{"formula": "Fe₃Cu", "sg": "Pm3̄m, cubic", "xc": "r²SCAN", "remark": "doubtful: it includes the strain energy of another functional's geometry", "mixing enthalpy (reference states: Fe and Cu, both in space group Fm3̄m) [meV per atom]": -396.1}
{"formula": "FeCu", "sg": "P4/mmm, tetragonal", "xc": "GGA-PBE", "remark": "doubtful: it includes the strain energy of another functional's geometry", "mixing enthalpy (reference states: Fe and Cu, both in space group Fm3̄m) [meV per atom]": 72.20}